Computed values

Compound	System	Functional	Remark	Result
the reaction Zn(C2H5)Cl* → ZnCl* + C2H5* on Ni(111)	-	harmonic transition-state theory on r²SCAN+rVV10//rev-vdW-DF2	the same calculation in rev-vdW-DF2 missed its lab check on barriers; only an estimate, as no saddle converged; a reactant or product has no intact minimum	log10 kb (s⁻¹ per site, unit coverages) at 300 °C 6.8
non-crystalline In–Ga–Zn oxide with [In]:[Ga]:[Zn] = 1:1:2	O atom (bonded to 1 In and 3 Zn; 3.44 Å from the defect) at an O vacancy (charge +2; the missing O was bonded to 1 In, 1 Ga and 2 Zn; nearest metals Zn at 2.4 Å, Zn at 2.4 Å, Ga at 2.6 Å, Zn at 3.3 Å and Ga at 3.4 Å)	r2SCAN meta-GGA	such values missed their lab check; a learned potential made the glass; includes a lasting rearrangement of the glass	nuclear quadrupole coupling constant C_Q of ¹⁷O -2.86 MHz; electric-field-gradient (EFG) asymmetry η 0.81
the gas-phase dissociative ionization e⁻ + Ti(OEt) → Ti⁺ + OEt + 2 e⁻	-	CCSD(T)//ωB97X-D3(BJ)	not checked against measurements; a ground state's spin is unsure; a structure keeps a stray imaginary mode	0 K thermochemical limit for the reaction 10.98 eV
gaseous GeCl2(OiPr)	name: dichloro(isopropoxo)germanium	PBE0-D3(BJ)//ωB97X-D3(BJ)	not checked against measurements; the ion is at best metastable	AIE 7.85 eV